Task: estimate the RPBE on r2SCAN geometries result for Au interstitial in a-WN (initially placed in the largest voids and relaxed, averaged over sites) (remark: the same calculation in r2SCAN missed its lab check; a learned potential made the glass; an estimate, as the glass settled further at some sites; some hops end in hardly any well; single hops understate the barrier to diffusion).
Answer: solution energy at the saddle point of the lowest-barrier hop, relative to bulk Au 3.02 eV

Q: What does HSE06 hybrid DFT give for a gallium–gallium defect pair (Ga_Ti–Ga_Ti) in rutile titanium dioxide in P4_2/mnm (charge -1, spin 1/2, about C2 symmetry, nucleus: Ga with 6 O at 1.93 to 2.04 Å, part of the defect, 2.04 Å from the atom with the most spin, mean of 2 alike) (remark: this charge is never the stable one)?
A: The CQ(⁶⁹Ga) is -11.0 MHz, the nuclear quadrupole coupling asymmetry η is 0.03, the atomic spin population (Voronoi partitioning) is -0.006 electrons, the local s-channel spin population (PAW-sphere projection) is -0.003 electrons and the local p-channel spin population (PAW-sphere projection) is -0.006 electrons.

Q: What does RPBE on rescaled r2SCAN geometries give for an unsupported Ø 0.47 nm nanowire with [2-1-10] axial orientation, made of Ti (titanium) in P6_3/mmc (3 atoms per unit cell)?
A: The max. site magnetic moment is 0.60 μ_B, the lowest site magnetic moment (largest moment taken as positive) is 0.56 μ_B and the net magnetic moment per 3-atom cell (sum of atomic moments) is 1.76 μ_B.

Q: What does r2SCAN meta-GGA give for Hf0.5Zr0.5O2:Ce (Pca2₁, Ce on 12.5% of cation sites) ((111) epitaxial film, 0% biaxial strain, alloy modeled by one Hf14Zr14Ce4O64 SQS, polarization reversal of 32 formula units along the lowest path found without constraints) (remark: not checked against measurements)?
A: The ferroelectric switching energy barrier is 38.3 meV per formula unit.

Q: What does optB88-vdW//rev-vdW-DF2 give for the reaction Rh(acac)3* → Rh(acac)2* + acac* on Rh(211) precovered with 1.1 acac per nm² (1.78 nm² cell, acac: acetylacetonate) (remark: the same calculation in rev-vdW-DF2 missed its lab check on clean surfaces' barriers; DFT didn't follow the whole path; the clean surface's value is doubtful)?
A: The transition-state energy relative to that on the clean surface, both referenced to the gas phase is 0.32 eV.

Q: What does r2SCAN molecular dynamics give for a PKA on the B sublattice of BN (boron nitride) (hexagonal BN structure, bonded to 3 N, 192-atom cell at 0 K, at r2SCAN+rVV10's lattice, kicked about 3° off [-1010], 3° from pointing at a bonded neighbour, on a line that passes 0.1 Å from the N atom 1.4 Å ahead)?
A: The peak displacement of the struck atom (11.9 eV recoil) is 0.51 Å, the peak displacement of the struck atom (17.2 eV recoil) is 0.57 Å, the peak displacement of the struck atom (20.6 eV recoil) is 0.61 Å, the peak displacement of the struck atom (24.8 eV recoil) is 0.73 Å, the peak displacement of the struck atom (29.7 eV recoil) is 0.90 Å and the peak displacement of the struck atom (35.7 eV recoil) is 0.92 Å.

Q: What does rev-vdW-DF2 give for HCOOH(a) → COOH(a) + H(a) on the Mo(110) surface with a preadsorbed iodine density of 5.3 atoms/nm² (lateral cell area: 1.12 nm²) (remark: this method missed its lab check on clean surfaces' barriers; the barrier may be too high, as the path starts above the reactants' lowest state; the layer rearranges into a higher form than its reference, and a lower one may exist)?
A: The transition-state energy relative to the adsorbed reactant is 0.35 eV, the reverse activation energy relative to the separately adsorbed products is 0.91 eV and the transition-state energy relative to that on the clean surface, both referenced to the gas phase is 0.78 eV.

Task: estimate the DFT (PBEsol) result for the band of the bend of SiH bonded to three Si (6 modes per cell) at the reacting site after the step N-H* + HfCl4 → N-HfCl3* + HCl on NH2/H-terminated Si(100)-(2×1) (one of each per dimer, all NH2 on the same side of the dimer row) (A_cell = 1.2 nm²) (remark: the product may have lower forms).
Answer: intensity-weighted band centre (harmonic) 580 1/cm

Task: estimate the r2SCAN+rVV10 on rescaled r2SCAN geometries result for Cl trapped at a vacancy of Al in Ni2Al3 in P-3m1 (the lowest of the inequivalent Al sites, Cl next to 3 Al and 1 Ni, host Ni displaced off the lattice sites, including the vacancy's formation, Cl taken from Cl2 gas, removed Al referred to the pure element) (remark: not checked against measurements).
Answer: heat of solution without zero-point correction 2.51 eV and ΔE_sol (with r2SCAN ZPE correction) 2.53 eV

Task: estimate the LAK on r2SCAN geometries result for an O atom (bonded to 3 Ga; 3.08 Å from the defect) at an O vacancy holding one H (charge +1; as H on metal; the missing O was bonded to 3 In and 1 Ga; nearest metals In at 2.1 Å, In at 2.1 Å, Ga at 2.4 Å, In at 2.6 Å and In at 3.6 Å) in amorphous In-Ga oxide (In:Ga = 3:1) (remark: such values missed their lab check; a learned potential made the glass).
Answer: C_Q (e²qQ/h) of ¹⁷O 4.88 MHz

Q: What does HSE06 ΔSCF on r2SCAN+rVV10 geometries give for an O atom (in C8H19HfO3; bonded to C and Hf, and to Hf of the surface) of the adsorbed product of the step O-Hf(OtBu)3* + H2O → O-Hf(OH)(OtBu)2* + tBuOH (earlier: Hf(OtBu)4 binds at O-H and loses OtBu as tBuOH) on hydroxylated monoclinic HfO2(-111), with 2.3 terminal OH and 2.3 bridging OH per nm² (coverage 0.76 per nm²) (remark: not checked against measurements; the product may have lower forms)?
A: The core-level O 1s binding-energy shift (relative to O bonded to C and Hf in gaseous Hf(OtBu)4) is 0.54 eV.

Task: estimate the DFT (PBEsol) result for C_i at the 71° mixed 1/2⟨111⟩ dislocation in Ta (tantalum) in Im-3m (dislocation with b = 1/2⟨111⟩ lying along ⟨111⟩ in the (110) slip plane, defect–image distance 8.5 Å along the line) (remark: the same calculation in r2SCAN missed its lab check).
Answer: defect–dislocation binding energy, positive for attraction 0.51 eV

Q: What does HSE06 on r2SCAN geometries give for an In atom (bonded to 5 O at 2.03 to 2.28 Å) in amorphous mixed oxide of indium, gallium and zinc in the atomic proportions 3:2:1 (defect-free quenched configuration #8) (remark: such values missed their lab check, which had only other elements; a learned potential made the glass)?
A: The quadrupole coupling constant C_Q of ¹¹⁵In is 271 MHz.

Q: What does harmonic transition-state theory on optB88-vdW//rev-vdW-DF2 give for the reaction Cu(hfac)(vtms)* → Cu(hfac)* + vtms* on Al-terminated θ-CuAl2(001) precovered with 1.6 hfac per nm² (1.83 nm² cell, hfac: hexafluoroacetylacetonate, vtms: vinyltrimethylsilane, SiC5H12) (remark: the same calculation in rev-vdW-DF2 missed its lab check on clean surfaces' barriers; the surface itself rearranges; the layer rearranges into a higher form than its reference, and a lower one may exist; may be too fast, as any rise to the separated fragments isn't counted; further bonds break past the saddle)?
A: The log10 of the forward rate constant in s⁻¹ at 200 °C is 4.7, the log10 of the forward rate constant in s⁻¹ at 300 °C is 6.3, the log10 of the forward rate constant in s⁻¹ at 400 °C is 7.5 and the decadic logarithm of the reactive sticking coefficient at 300 °C in the absence of blocking by the layer is 0.0.

Q: What does HSE06 hybrid DFT give for N on O's site next to Zn on In's site in bixbyite In2O3 in Ia-3 (in its lowest form at each charge) (remark: the supercell may bias an open shell's anisotropy; not checked against measurements)?
A: The lowest principal value of the elastic dipole tensor for q = +2, EF = E_VBM (positive = expansive) is 1.4 eV, the elastic dipole P_mid (intermediate eigenvalue, positive for outward expansion of the crystal), charge +2, EF = VBM is 6.1 eV and the largest principal elastic dipole component, q = +2, Fermi level referenced to and set at the VBM (positive sign for lattice dilation) is 9.4 eV.

Q: What does r2SCAN+rVV10 give for a Ta atom (in Cl3H2NTa; bonded to N and 3 Cl, and to 2 O of the surface) of the adsorbed product of the step O-TaCl4* + NH3 → O-TaCl3(NH2)* + HCl (earlier: TaCl5 binds at O-H and loses Cl as HCl) on α-cristobalite SiO2(101) slab with single (Q3) silanols at a coverage of 4.9 nm⁻² (θ = 0.61 nm⁻²) (remark: the product may have lower forms)?
A: The tantalum–nitrogen bond length is 1.93 Å, the shortest Ta–Cl bond length is 2.33 Å, the maximum bond distance r_max(Ta–Cl) is 2.40 Å, the shortest adsorbate–surface Ta–O distance is 1.90 Å, the largest Ta(adsorbate)–O(surface) bond distance is 2.39 Å and the vertical position with respect to the top non-H surface atom prior to adsorption is 1.3 Å.

Q: What does ωB97M-V/SMD//B3LYP-D4 give for the first intermediate in the aqueous cleavage of the Si-N bond of SiF2-NH in the ring SiF2NH(SiH2NH)3 (a cluster model of silicon nitride) by OH⁻ (3 further explicit waters, etchant at 1 mol/L, associative path; at this point: adduct)?
A: The Wiberg bond index of the Si–N bond to the leaving group is 0.77, the IAO partial charge of the central Si is 1.86 e, the IAO partial charge of the leaving nitrogen atom is -1.20 e and the Wiberg bond index (WBI) for the new Si-O bond is 0.42.

Task: estimate the rev-vdW-DF2//r2SCAN+rVV10 result for pyrrole adsorbed on bare monoclinic ZrO2(-111) (coverage 0.75 per nm², intact).
Answer: Ead (negative values indicate attraction to the surface) -1.09 eV

Q: What does r2SCAN on HSE06 geometries give for a silicon–chlorine defect pair (Si_C–Cl_C) in 4H-silicon carbide (4H polytype, charge +2, spin 1/2, on the hexagonal site of C and the quasi-cubic site of C, about Cs symmetry, nucleus: Si with 4 Si at 2.13 to 2.17 Å, part of the defect, 3.41 Å from the atom with the most spin) (remark: the isotropic part lacks core polarization)?
A: The isotropic ²⁹Si hyperfine parameter A_iso is 1.18 MHz and the anisotropic ²⁹Si hyperfine constant b (A∥ = a + 2b) is -0.15 MHz.

Task: estimate the PBE0-D3(BJ)/SMD//B3LYP-D4 result for silicon–oxygen bond rupture by F⁻ in water for the Si(OH)3–OGa(OH)2(H2O) cluster representing gallium silicate (extra explicit waters: 3, etchant: 1 M, mechanism: associative) (remark: this method missed its lab check; the change with temperature is unreliable; a lower path may exist; the metal has fewer neighbors than in many solids, so may react far more easily than its film; the metal may hold too few waters; forms with a further bridge, which can be much lower, were left out).
Answer: lg(k/s⁻¹) per bond from Eyring theory at 80 °C and c(etchant) = 1 mol/L 2.5

Task: estimate the LAK on r2SCAN geometries result for a Zn atom (bonded to 5 O; to 4 O without the defect; 2.76 Å from the defect) at interstitial H (charge -1; as a hydroxyl; nearest metals Zn at 2.0 Å, Zn at 2.3 Å, Zn at 2.5 Å, Zn at 2.5 Å and Zn at 2.8 Å) in amorphous In-Zn oxide (In:Zn = 1:5) (remark: such values missed their lab check; a learned potential made the glass; it may ionize in a larger cell; metals trap two of the electrons, and in HSE06 such forms are almost never as stable as charge +1).
Answer: QCC C_Q for Zn-67 17.3 MHz

Q: What does transition-state theory with Eckart tunneling on r2SCAN-D4//ωB97X-D3(BJ) give for the protolytic elimination of HN(CH3)2 from SiH3N(CH3)2 + CH3CH(CH3)OH to form SiH3OCH(CH3)2 in the gas phase (remark: the same calculation in ωB97M-V missed its lab check on rates)?
A: The common logarithm of the high-pressure limiting rate coefficient in cm³ molecule⁻¹ s⁻¹ at 100 °C is -21.4, the common logarithm of the high-pressure limiting rate coefficient in cm³ molecule⁻¹ s⁻¹ at 200 °C is -20.3, the common logarithm of the high-pressure limiting rate coefficient in cm³ molecule⁻¹ s⁻¹ at 300 °C is -19.6 and the common logarithm of the high-pressure limiting rate coefficient in cm³ molecule⁻¹ s⁻¹ at 400 °C is -19.0.

Q: What does LAK ΔSCF on r2SCAN geometries give for an O atom (of a hydroxyl; neighbours Ga at 1.99 Å (which has 5 O), Ga at 2.01 Å (5 O); H at 0.966 Å; 0.97 Å from the defect) at interstitial H (charge -1; as a hydroxyl; nearest metals Ga at 2.5 Å, Ga at 2.5 Å, Ga at 2.6 Å, Ga at 3.0 Å and Ga at 3.1 Å) in a-Ga-Zn-O (cation ratio Ga:Zn = 2:1) (remark: a learned potential made the glass; metals trap two of the electrons; includes a lasting rearrangement of the glass; without the cell's charged background, about 0.2 eV higher per unit of positive charge)?
A: The O 1s binding energy relative to the average for oxygen in the defect-free film is 0.63 eV.

Task: estimate the HSE06 on r2SCAN geometries result for an O atom (of a hydroxyl; neighbours Ga at 1.92 Å (which has 4 O), Ga at 1.95 Å (5 O); H at 0.993 Å; 0.99 Å from the defect) at interstitial H (charge +1; as a hydroxyl; nearest metals Ga at 2.3 Å, Ga at 2.4 Å, Ga at 2.7 Å, Ga at 2.9 Å and Ga at 3.0 Å) in a-Ga-Zn-O (cation ratio Ga:Zn = 5:1) (remark: such values missed their lab check; a learned potential made the glass).
Answer: C_Q (e²qQ/h) of ¹⁷O 6.03 MHz and asymmetry parameter of the nuclear quadrupole interaction 0.40